Simulation summary

PBEsol on rescaled r2SCAN geometries gives cleavage fracture on a (0001) plane decorated with Ni_Ru substitutional defects in hexagonal Ru (space group #194) (1 Ni per 4 primitive in-plane unit cells (planar density 3.95 × 10¹⁴ cm⁻²), electrically neutral cell, fracture plane between layers initially 2.13 Å apart) (remark: the same calculation in r2SCAN missed its lab check) an E_seg per Ni atom (bulk → relaxed cleavage surface, negative values weaken cohesion) of -0.57 eV and a relaxed (W_sep − W_sep,pure)/W_sep,pure of -6.0 %.